DFT results

With r²SCAN+rVV10, we obtain for YCr2As3 (yttrium chromium arsenide) in No. 167 a cell volume per atom of 19.6 Å³/atom.